Calculated properties

r2SCAN+rVV10 run on single W adatom on Ta(110) with Ir in a quarter of its top layer (remark: the added element's arrangement is assumed) finished: closest Ta separation at the diffusion saddle point (lowest-barrier hop) = 2.40 Å, vertical distance above the clean surface's outermost atom at the saddle of the minimum-barrier hop = 1.85 Å, q_Bader at the saddle point of the easiest hop = -0.43 e, abs(μ_spin) on the adatom (Hirshfeld, easiest-hop saddle) = 0.83 μ_B